Crystal	Symmetry	System	Method	Remark	²⁷Al isotropic hyperfine coupling constant [MHz]	²⁷Al anisotropic hyperfine constant b (A∥ = a + 2b) [MHz]
sapphire (Al2O3)	-	Pt_Al, charge -1, spin 1, about C3 symmetry, nucleus: Al with 6 O at 1.81 to 1.99 Å, 3.59 Å from the atom with the most spin, mean of 3 alike	r2SCAN on HSE06 geometries	the isotropic part lacks core polarization	1.57	0.48
monoclinic HfO2	P21/c	Al on Hf's site next to interstitial Cu, charge +3, spin 1/2, about C1 symmetry, nucleus: Al with 6 O at 1.85 to 2.18 Å and 1 Cu at 2.53 Å, part of the defect, 2.96 Å from the atom with the most spin	r2SCAN on HSE06 geometries	the isotropic part lacks core polarization	-0.52	0.51
w-AlN	-	nearest-neighbor Zr_Al–Hf_Al pair, charge +1, spin 1/2, about C1 symmetry, nucleus: Al with 4 N at 1.88 to 1.90 Å, 5.43 Å from the atom with the most spin, mean of 2 alike	hybrid DFT (HSE06)	the isotropic part lacks core polarization	13.0	0.72